DFT results

When NiCp(NO) adsorbed on Si-terminated NiSi2(111) precovered with 2.6 N(CH3)2 per nm² (1.15 nm² cell) is calculated with rev-vdW-DF2, the nickel–nitrogen bond length in the adsorbate is 1.86 Å and the nitrogen–oxygen bond length in the adsorbate is 1.51 Å.